compound; case; method; Ru 3d5/2 BE (vs. EF, one-point calibration to experiment) [eV]; Ru 3d5/2 CLS relative to the substrate component [eV]
Ru(0001)-(1×1)-H with H in all fcc hollows; "surface Ru atom (bonded to H and 12 Ru; 2.1 Å below the adsorbate-free surface's top heavy atom; one of 3 alike) beside adsorbed atomic S, at a coverage of 0.99/nm²"; PBEsol ΔSCF on r²SCAN+rVV10 geometries; 280.05; 0.06